Simulation summary

At the r2SCAN level, MgZn7Ga12 (R-3, No. 148) shows a g(E_F) of 0.34 per eV per atom.